Calculated properties

ωB97X-D3(BJ) gives gaseous YCl2(OEt)⁻ (doublet, anion of: dichloro(ethoxo)yttrium) an Y–Cl distance (center to ligand) of 2.531 Å, a distance between the yttrium and oxygen atoms of 2.024 Å, a Cl–Y–Cl angle of 113 degrees, a smallest angle subtended at yttrium by its chlorine and oxygen neighbours of 110 degrees and a widest Cl–Y–O angle of 112 degrees.
ωB97X-D3(BJ) gives gaseous YCl2(NHMe)⁺ (doublet, cation of: dichloro(methylamido)yttrium) an Y–Cl distance (center to ligand) of 2.374 Å, a distance between the yttrium and nitrogen atoms of 2.369 Å, a Cl–Y–Cl angle of 119 degrees, a smallest angle subtended at yttrium by its chlorine and nitrogen neighbours of 99 degrees and a widest Cl–Y–N angle of 100 degrees.
ωB97X-D3(BJ) predicts that the precursor complex in the gas-phase ligand metathesis of YCl3 with Si2H6 giving YHCl2 and SiH3SiH2Cl (spin-zero state) has an Y–Cl distance (bond broken in the reaction) of 2.46 Å, a Mayer bond order for the yttrium–chlorine bond that undergoes cleavage in the reaction of 0.92, a Si–H distance (bond broken in the reaction) of 1.51 Å, a Mayer bond order for the silicon–hydrogen bond that undergoes cleavage in the reaction of 0.81, a separation of the yttrium and hydrogen atoms between which the reaction forms a bond of 2.41 Å and a Mayer bond index of the Y-H bond that the reaction creates of 0.13.
ωB97X-D3(BJ) gives gaseous YCl2Br⁻ (doublet, anion of: bromodichloroyttrium) an Y–Cl distance (center to ligand) of 2.506 Å, a distance between the yttrium and bromine atoms of 2.663 Å, a Br-Y-Cl bond angle of 116 degrees and a Cl–Y–Cl angle of 115 degrees.